{"compound": "PSeBr", "space_group": "P2₁/c", "method": "r2SCAN+rVV10", "heat of formation [eV/atom]": -0.2}
{"compound": "Tl2HgNp3O12", "space_group": "C2/m", "method": "r2SCAN meta-GGA", "heat of formation [eV/atom]": -2.2}
{"compound": "CaFeSi", "space_group": "Cmme", "method": "r2SCAN+rVV10", "heat of formation [eV/atom]": -0.4}
{"compound": "SrAg₅Ga₂", "space_group": "Immm", "method": "r2SCAN meta-GGA", "heat of formation [eV/atom]": -0.2}
{"compound": "Fr₅H₃I₂", "space_group": "C2/m", "method": "r2SCAN+rVV10", "heat of formation [eV/atom]": -0.8}
{"compound": "CuCr2(P2O7)2", "space_group": "P21/c", "method": "r2SCAN+U", "heat of formation [eV/atom]": -2.3}
{"compound": "Li3MnPu2S6", "space_group": "C2/m", "method": "r2SCAN meta-GGA", "heat of formation [eV/atom]": -1.7}
{"compound": "Sr₄GaSn₃", "space_group": "Pmm2", "method": "r2SCAN meta-GGA", "heat of formation [eV/atom]": -0.7}
{"compound": "Sn₅PSe₄", "space_group": "I4/mmm", "method": "r2SCAN+rVV10", "heat of formation [eV/atom]": -0.3}
{"compound": "Zr₄Ru₃Cu", "space_group": "Pmmm", "method": "r2SCAN meta-GGA", "heat of formation [eV/atom]": -0.6}
{"compound": "NaPb₂RhO₆", "space_group": "R3", "method": "r2SCAN meta-GGA", "heat of formation [eV/atom]": -1.1}
{"compound": "Sr3Pt4As4", "space_group": "Pmmm", "method": "r2SCAN meta-GGA", "heat of formation [eV/atom]": -1.0}
{"compound": "AuTeBr", "space_group": "P21/c", "method": "r2SCAN+rVV10", "heat of formation [eV/atom]": -0.2}
{"compound": "Ba2MgAg7", "space_group": "P-4m2", "method": "r2SCAN meta-GGA", "heat of formation [eV/atom]": -0.2}
{"compound": "Y4InSnO", "space_group": "Cmcm", "method": "r2SCAN meta-GGA", "heat of formation [eV/atom]": -1.4}
{"compound": "Cs₄BiH", "space_group": "C2/c", "method": "r2SCAN+rVV10", "heat of formation [eV/atom]": -0.4}